Simulation summary

## KTlCu2O2 (Imm2)
r²SCAN results
density-of-states mass of the electrons: 1.31 mₑ
electron mass in the lightest direction: 0.28 mₑ
electron mass in the heaviest direction: 1.449 mₑ
electrons' distance to the next band at their edge: 0.83 eV
density-of-states mass of the holes: 2.38 mₑ
hole mass in the lightest direction: 1.037 mₑ

## ScZnRbTe3 (Cmcm)
r2SCAN+rVV10 results
density-of-states mass of the electrons: 1.95 mₑ
electron mass in the lightest direction: 0.31 mₑ
electron mass in the heaviest direction: 7.78 mₑ
electrons' distance to the next band at their edge: 0.20 eV
density-of-states mass of the holes: 0.63 mₑ
hole mass in the lightest direction: 0.16 mₑ

## Ba2FeNbO6 (P4/mmm)
r²SCAN results
density-of-states mass of the electrons: 1.37 mₑ
electron mass in the lightest direction: 0.32 mₑ
electrons' distance to the next band at their edge: 1.02 eV
density-of-states mass of the holes: 2.85 mₑ
hole mass in the lightest direction: 0.47 mₑ
holes' distance to the next band at their edge: 1.00 eV

## ordered PbZr0.5Ti0.5O3 (I4mm)
r²SCAN results
density-of-states mass of the electrons: 2.25 mₑ
electron mass in the lightest direction: 0.68 mₑ
electron mass in the heaviest direction: 35.42 mₑ
electrons' distance to the next band at their edge: 0.81 eV
density-of-states mass of the holes: 1.00 mₑ
hole mass in the lightest direction: 0.47 mₑ

## K2PdI2Br4 (C2/m)
r2SCAN+rVV10 results
density-of-states mass of the electrons: 0.434 mₑ
electron mass in the lightest direction: 0.048 mₑ
electron mass in the heaviest direction: 1.817 mₑ
electrons' distance to the next band at their edge: 0.97 eV
density-of-states mass of the holes: 2.617 mₑ
hole mass in the lightest direction: 0.113 mₑ

## ReLi5O6 (C2/m)
r²SCAN results
density-of-states mass of the electrons: 2.90 mₑ
electron mass in the lightest direction: 1.78 mₑ
electron mass in the heaviest direction: 2.40 mₑ
electrons' distance to the next band at their edge: 0.41 eV
density-of-states mass of the holes: 7.90 mₑ
hole mass in the lightest direction: 2.42 mₑ

## ordered Mg0.5Hg0.5Se (P-4m2)
r2SCAN+rVV10 results
density-of-states mass of the electrons: 0.12 mₑ
electron mass in the lightest direction: 0.12 mₑ
electron mass in the heaviest direction: 0.15 mₑ
electrons' distance to the next band at their edge: 2.70 eV
density-of-states mass of the holes: 1.55 mₑ
hole mass in the lightest direction: 0.77 mₑ

## AuAgBr2 (C2/m)
r²SCAN results
density-of-states mass of the electrons: 0.62 mₑ
electron mass in the lightest direction: 0.30 mₑ
electron mass in the heaviest direction: 1.01 mₑ
electrons' distance to the next band at their edge: 1.52 eV
density-of-states mass of the holes: 0.74 mₑ
hole mass in the lightest direction: 0.42 mₑ